First-principles data

| compound | system | method | remark | result |
|---|---|---|---|---|
| gaseous MoF5(NHtBu)⁻ | doublet, anion of: (tert-butylamido)pentafluoromolybdenum | ωB97X-D3(BJ) | - | highest Hirshfeld-partitioned spin population at a single F center 0.06; Hirshfeld spin population on the tert-butylamido ligand 0.00 |
| gaseous MoF5(NCO)⁻ | doublet, anion of: pentafluoro(isocyanato)molybdenum | ωB97X-D3(BJ) | a structure keeps a stray imaginary mode | highest Hirshfeld-partitioned spin population at a single F center 0.05; Hirshfeld spin population on the isocyanato ligand 0.06 |
| gaseous c-C3F6O⁻ | doublet, rearranged, anion of: hexafluoropropylene oxide | ωB97X-D3(BJ) | - | highest Hirshfeld-partitioned spin population at a single F center 0.12; lowest Hirshfeld spin population on a single C atom 0.04; highest Hirshfeld-partitioned spin population at a single C center 0.65; integrated spin density on the O atom (Hirshfeld partitioning) 0.03 |
| gaseous CF3CHFCF3⁺ | doublet, cation of: 1,1,1,2,3,3,3-heptafluoropropane | ωB97X-D3(BJ) | - | highest Hirshfeld-partitioned spin population at a single F center 0.13; lowest Hirshfeld spin population on one C atom that bears no H 0.03; highest Hirshfeld spin population on one C atom that bears no H 0.21; Hirshfeld spin population on the CH group 0.34 |